crystal & system & theory & remark & result \\
\hline
reaction Ru(CH2CHCH2)2(cod)* → Ru(CH2CHCH2)(cod)* + CH2CHCH2* on Ru(0001) precovered with 7.5 CO per nm² & 1.59 nm² cell, cod: 1,5-cyclooctadiene & harmonic transition-state theory on rev-vdW-DF2 & this method missed its lab check on clean surfaces' barriers; the barrier may be too high, as the path starts above the reactants' lowest state; the saddle has no imaginary mode on a rigid slab; a lower path may have been missed; the saddle is mainly another motion than the bond's breaking; may be too fast, as any rise to the separated fragments isn't counted & log10 of the forward rate constant in s⁻¹ at 200 °C 5.4; log10 of the forward rate constant in s⁻¹ at 300 °C 6.7; log10 of the forward rate constant in s⁻¹ at 400 °C 7.7 \\
the reaction HCOOH* → COOH* + H* on Mo(110) precovered with 1.8 CH2CHCHCH2 per nm² & 1.12 nm² cell & harmonic transition-state theory on r2SCAN+rVV10//rev-vdW-DF2 & the same calculation in rev-vdW-DF2 missed its lab check on clean surfaces' barriers; the layer has a lower arrangement that the search missed; the barrier may be too high, as the path starts above the reactants' lowest state & log10 of the forward rate constant in s⁻¹ at 200 °C 11.6; log10 of the forward rate constant in s⁻¹ at 300 °C 11.9; log10 of the forward rate constant in s⁻¹ at 400 °C 12.2; log₁₀(k_−1/s⁻¹), reverse step, per site with θ = 1 for each reacting adsorbate, T = 300 °C 3.5 \\